Simulation summary

Crystal; Symmetry; Functional; Formation energy [eV/atom]
YLuBi; P4/nmm; DFT-PBEsol; -0.66
Cd5Zn2STe6; Cm; DFT-r2SCAN; -0.59